When Fe3RuZn12 (Amm2) is calculated with PET-OMat-S (machine-learned potential) (remark: not the ground state), the Hill-averaged shear modulus GH is 53.92 GPa, the Young's modulus (Voigt–Reuss–Hill average) is 140.1 GPa, the highest Γ-point phonon frequency of the simulation cell is 244.1 cm^-1, the ΔE_mix vs. I4/mmm RuZn3 and I4/mmm FeZn3 is -2.749 meV atom⁻¹, the VRH Poisson's ratio is 0.299 and the longitudinal wave speed cL in a polycrystal is 4.830 km s⁻¹.

When the (110) surface of CoPtCu2 (P4mm) (7.5 Å film) is calculated with HISS (remark: doubtful: it includes the strain energy of another functional's geometry), the E_surf is 1.6 J m⁻².